Simulation summary

compound, space group, system, method, remark, result
HfMoN3Zr, No. 187, "titanium replacing zirconium (site 1 of 2), substitution level 1/8", BEEF-vdW, doubtful: it includes the strain energy of another functional's geometry, substitution energy 0.12 eV
NbNi2Si2, No. 139, -, HSE06, -, density of states within about 0.2 eV of the Fermi level 0.291 states/eV per atom
CuPtBiS3, P212121, "(001) surface, 12.5 Å film", HISS, -, calculated band gap 1.87 eV
LaLuO3, No. 187, -, r²SCAN, -, bulk modulus 112 GPa
Br2CoO2Sr2, No. 139, "chlorine replacing oxygen, substitution level 1/10", r2SCAN+D3(BJ), -, density of states within about 0.4 eV of the Fermi level 0.131 states/eV per atom; spin polarisation near the Fermi level -60.97 %; net spin moment of the cell 13.16 μB; largest spin moment on one atom 2.394 μB
AlCo4W, No. 164, -, HSE06, doubtful: it includes the strain energy of another functional's geometry, energy of formation -0.01 eV/atom
AgF4NaO4V2, No. 13, -, PBEsol+DMFT, -, largest lasting moment of a d shell in the paramagnet 0.007 μB; largest instantaneous moment of a d shell 1.439 μB
CrFe2Rh(100) surface, No. 139, film thickness 7.2 Å, r²SCAN, doubtful, work function 4.36 eV